At the PBEsol level, BaPbSr2Hf2S8 (Amm2) (remark: doubtful) shows a harmonic mean of the directional hole effective masses of 0.894 mₑ.
At the r2SCAN level, Ga4Al2PSb4As (P1) shows an E_form of -0.29 eV/atom.
At the PBEsol level, ordered YbNi2As1.5P0.5 (Amm2) (remark: doubtful: it relaxed to a cell whose proportions differ from the given one's by over 8%) shows an atomic volume of 15.0 Å³ per atom.
According to HSE06, chlorine replacing oxygen (Cl_{O}) in CaLa2O4 (Fd-3m) (1 in 16) has a calculated widest gap in the density of states around EF of 4.046 eV, a calculated E_gap (HOMO-LUMO) of 0.885 eV, a total spin magnetic moment of the cell of 1 μB and a maximum spin magnetic moment on a single atom of 0.084 μB.
At the PBEsol level, Ba2IrGa (R3m) shows a DOS within ~0.4 eV of EF of 0.928 states/eV per atom.
According to r2SCAN+D3(BJ), neutral interstitial gallium (Ga_{i}) in ordered GaTe0.375Se0.125S0.5 (P1) (32-atom cell, from the pure elements) has a formation energy E_f of 1.72 eV.
At the HSE06 level, the PdNi5(11-20) surface (P-6m2) (6.3 Å film) (remark: doubtful: it includes the strain energy of another functional's geometry) shows a γ_surf of 1.29 J m⁻².
At the PBEsol level, the Sr2MgSb2(1 0 0) surface (Cmc21) (9.5 Å film) shows a valence band maximum below the vacuum level of 3.71 eV.